DFT results

According to AM05, SnC9Si2 (P-4m2, no. 115) has a density of states N(E) averaged over approximately E_F ± 0.4 eV of 0.069 states/eV per atom.